PbSi5C3Ge3 (space group P3m1), +2.25% uniaxial strain along [1-100]; DFT-PBE; N(E) within ~0.4 eV of EF: 0.099 states/eV per atom
TiVO4 (space group P21/c), -1% biaxial strain in the (001) plane; DFT (LDA); N(E) within ~0.4 eV of EF: 0.433 states/eV per atom; spin polarization near the Fermi level: 86.97 %; max. atomic spin moment ms: 1.035 Bohr magnetons
TaNbO4 (space group Pmmm), +1% uniaxial strain along [010]; TPSS; N(E) within ~0.4 eV of EF: 0.403 states/eV per atom
cobalt digermanide (space group No. 64), +1% biaxial strain in the (001) plane; AM05; N(E) within ~0.4 eV of EF: 0.427 states/eV per atom